HSE06 predicts that Ni3Pt4 (R3) (ferromagnetic) has a calculated band gap of 0.00 eV.